DFT results

[PBE] tetragonal IrHfCaSrO6 (No. 82), +2.25% uniaxial strain along [100]: magnetization M = 0.09 μB/atom
[LAK] hexagonal MoLu2N2O2 (No. 187), at 2.5 GPa: magnetization M = 0.18 μB/atom
[r2SCAN] H2MnO2, sheet: magnetization M = 1.00 μB/atom
[PBE] CoSb2Te4, sheet, +0.75% biaxial strain in its plane: magnetization M = 0.15 μB/atom
[PBE] cubic VCr4CuS8 (No. 216), +3% biaxial strain in the (001) plane (remark: not the ground state): magnetization M = 0.71 μB/atom
[LDA] cubic Ni3CdO4 (No. 221), -0.5% uniaxial strain along [111] (remark: doubtful): magnetization M = 0.00 μB/atom
[PBE+U] LiAg3V4O12 (Cm): magnetization M = 0.00 μB/atom
[PBE] MnFePd3Ni3 (P-4m2): magnetization M = 1.21 μB/atom